Within vdW-DF2, the potassium strontium phosphide KSrP (space group F4̄3m) is found to have a volume of 35.4 Å³ per atom.